Computed values

Compound  Symmetry  Case  Functional  Remark  Result
gas-phase addition reaction of WO₂Cl₂ with H₂ giving WH(O)(OH)Cl₂  -  -  transition-state theory with Eckart tunneling on PBE0-D3(BJ)//ωB97X-D3(BJ)  not checked against measurements; may be far slower at low pressure  log10 rate constant (cm3 molecule-1 s-1, 100 °C, high-P limit) -30.6; log10 rate constant (cm3 molecule-1 s-1, 200 °C, high-P limit) -26.9; log10 rate constant (cm3 molecule-1 s-1, 300 °C, high-P limit) -24.3; log10 rate constant (cm3 molecule-1 s-1, 400 °C, high-P limit) -22.5
gaseous Si(nBu)Cl2  -  name: butyldichlorosilicon  r2SCAN-D4//ωB97X-D3(BJ)  this method's mean absolute error is over its lab check's limit  adiabatic EA 2.01 eV
gas-phase reaction Zn(N(CH3)2)(C2H5) → ZnH(N(CH3)2) + C2H4  -  -  transition-state theory on ωB97M-V//PBE0-D3(BJ) with Lindemann falloff  this method missed its lab check on main-group rates  lg(k/s⁻¹) at 300 °C in 100 Pa of N₂ -6.4
GaInO₄Zn  R3m, no. 160  platinum replacing indium (Pt_In), ordered model, charge +1, no free-carrier scattering, 1e20 defects/cm³, averaged over directions  HSE06 (partly with r2SCAN force constants) + T-matrix and Boltzmann transport  the same calculation in r2SCAN missed its lab check on dopants that give free carriers; the defect's scattering is probably a little low; the real, disordered material conducts heat much less well; probably a little high, from the phonon mesh  lattice thermal conductivity reduction at room temperature 9.0 %; increase in thermal resistivity at room temperature 3.9 m K/kW
chlorine substituting for oxygen in amorphous indium gallium zinc oxide (In:Ga:Zn = 2:1:2)  -  at an O site originally bonded to Zn at 1.98 Å, In at 2.08 Å, In at 2.09 Å, Fermi level at the conduction band minimum, against ½Cl2 and ½O2  HISS  a learned potential made the glass; not checked against measurements; one site in one model; the ion has left its site, so it's more like an interstitial near a neutral vacancy  ΔEf (charge -1) 2.01 eV
4H-SiC with SiO₂ films on its polar faces  -  C atom (bonded to 4 Si at 1.85 to 1.90 Å; 3.4 Å from the defect's centre; 0.7 Å into the 4H-SiC from the interface at the C face (000-1) of 4H-SiC) at interstitial H (charge -1; 1.7 Å into the amorphous SiO2 from the interface at the C face (000-1) of 4H-SiC) in a stack  r2SCAN ΔSCF on HSE06 geometries  atoms' shifts narrowly missed their lab check; one small model of the interface; atoms move off their sites  C 1s core-level shift relative to the same atom in the defect-free structure -0.76 eV
Cl-doped amorphous In-Zn-O (one Cl_O, In:Zn = 1:2)  -  at an O site originally bonded to Zn at 1.88 Å, In at 2.03 Å, In at 2.05 Å, Fermi level at the conduction band minimum, against ½Cl2 and ½O2  HSE06 (relaxed in HSE06)  a learned potential made the glass; not checked against measurements; one site in one model; includes a lasting rearrangement of the glass  ΔEf (charge +1) 1.58 eV
added oxygen atom in amorphous Ti₄₂Si₈N₅₀  -  in one cell, at the most stable site, with nearby atoms Si 1.66, Ti 1.91, Ti 2.32 Å away, without zero-point energy  RPBE on rescaled r2SCAN geometries  not checked against measurements; a learned potential made the glass  ΔE_sol per atom from triplet O₂(g) at the lowest-energy site -3.82 eV
one added water molecule (whole or as two hydroxyls) in amorphous In-Ga oxide (In:Ga = 1:5)  -  at a site beside a void where it rests at charge 0 as two hydroxyls, with O bonded to Ga at 1.88 Å, Ga at 1.90 Å, and O bonded to Ga at 1.96 Å, Ga at 2.10 Å, Fermi level at the conduction band minimum, against water vapour  DFT (r2SCAN)  a learned potential made the glass; not checked against measurements, and a related check on crystals missed; without dispersion; one site in one model  ΔEf (charge 0) -1.27 eV
dissociation of adsorbed CCHCHCHC into adsorbed CCHCCHC and H on Ru(0001)  -  -  r2SCAN+rVV10//rev-vdW-DF2  the same calculation in rev-vdW-DF2 missed its lab check  reaction barrier measured from the adsorbed reactant 1.18 eV
bare Mo(110) versus amorphous Si3N4 with 4.3 NH2 and 4.3 NH per nm²  -  initial uptake of MoCl5 after the inhibitor imidazole (100 Pa; a layer with a one-molecule gap in each cell wherever it stays), precursor at 10 Pa  transition-state theory on rev-vdW-DF2//r2SCAN+rVV10 (no better than guessing on published processes)  this method missed its lab check on sticking probabilities; first steps on ideal surfaces, not a film's selectivity; one patch of a glass that a learned potential made; the limits are for a further step that takes 1 s or no time; the slab has a lower form; this approach missed its lab check on selectivity; uptake on Mo(110) may be too high; uptake on Si3N4 is rough  log10 uptake-rate ratio, Mo(110) over Si₃N₄, at 550 °C (lower bound) 0.4; upper limit of the common logarithm of the uptake rate on Mo(110) divided by that on Si₃N₄, 550 °C 1.4
hydroxyl-covered monoclinic HfO₂(1̄11) with OH densities of 2.3 nm⁻² (terminal) and 2.3 nm⁻² (bridging)  -  C atom (in C12H30HfN3; bonded to 2 H, N, C and Hf) of the adsorbed product of the step O-H* + Hf(NEt2)4 → O-Hf(NEt2)3* + HNEt2, coverage 0.76 per nm²  r2SCAN ΔSCF on r2SCAN+rVV10 geometries  its lab check passed, but had no case like this; the product may have lower forms  EB(C 1s) (adsorbate-free surface E_vac = 0, calibrated to one experimental line) 290.70 eV
polar orthorhombic (Pca21) HfO2 with Sc on 12.5% of the cation sites and Ta on 12.5% of the cation sites  -  stress-free, one quasi-random Hf24Sc4Ta4O64 cell, uniform polarization reversal with oxygen crossing the cation planes, through Pbcm  r2SCAN+rVV10  this method missed its lab check; real films switch at far lower fields  intrinsic switching field from the maximum slope of the energy path, forward 18.5 MV/cm; backward intrinsic coercive field (maximum-slope estimate from the switching path) 17.7 MV/cm
OH-terminated amorphous SiO₂ (4.1 OH nm⁻²)  -  B atom (in BF2; bonded to 2 F, and to O of the surface) of reacted BF3 (split into BF2 (on O) and F (on Si)), coverage 0.69 per nm²  r2SCAN ΔSCF on r2SCAN+rVV10 geometries  its lab check passed, but had no case like this; one small patch, and a learned potential made the glass; the surface is metastable, as it has a lower form; other products may be lower  EB(B 1s) (adsorbate-free surface E_vac = 0, calibrated to one experimental line) 200.68 eV
aqueous conversion of [La(C3H2O4)(H2O)8]⁺ (capped square antiprismatic, singlet, ligand bound by 1 carboxyl O) to [La(C3H2O4)(H2O)6]⁺ (square antiprismatic, singlet, ligand bound by 2 carboxyl O)  -  balanced by liquid water; ligand, in any protonation state: malonate  ωB97M-V/SMD//B3LYP-D4 with no outer waters  not checked against measurements  standard-state Gibbs free energy change (25 °C) -13.0 kJ mol⁻¹
a free-standing (100) film of 6 cation layers cut from rutile (P42/mnm) TiO2  -  in-plane lattice relaxed, with areas as cut, bare  r2SCAN+rVV10  the same calculation in HSE06 missed its lab check; the k-mesh can miss a band edge  ionisation potential from the bulk valence band maximum averaged over the two faces 7.74 eV